Simulation summary

At the r2SCAN meta-GGA level, Cr2Mn6Ti3Zr (20-21) (P3m1, No. 156) shows an E_surf of 2.0 J/m². According to r2SCAN meta-GGA, CoMg4Ni (100) (F-43m, No. 216) has an E_surf of 1.1 J/m². At the r2SCAN meta-GGA level, a (110)-oriented surface of Na2BeO2 (sodium beryllate) (Ibam, No. 72) shows an E_surf of 0.8 J/m². At the r2SCAN meta-GGA level, the (112) surface of MgSiSb2 (I-42d) (remark: may be polar) shows an E_surf of 0.6 J/m². At the r2SCAN meta-GGA level, CaO6SrVW (110) (P-1, No. 2) shows an E_surf of 1.4 J/m². According to r2SCAN meta-GGA, the (001) surface of Co2Pd11In3S2 (I4/mmm) has an E_surf of 0.9 J/m². At the r2SCAN meta-GGA level, a (110)-oriented surface of CsIO3 (cesium iodate) (P2_1/m, No. 11) (remark: perhaps lowered by a distortion) shows an E_surf of 0.1 J/m². According to r2SCAN meta-GGA, Al7Be6In5N24Si6 (010) (P1, No. 1) (remark: may be polar) has an E_surf of 1.9 J/m².